When the sulfur–zirconium complex (SO–ZrSi) in quartz (silica) (P3_221) (charge 0, atom: O with 1 Si at 1.60 Å and 1 Zr at 1.94 Å, 1.9 Å from the defect) is calculated with r²SCAN, the ground-state q_Bader(O) is -1.44 e and the defect-induced change in the Bader charge on oxygen is 0.18 e.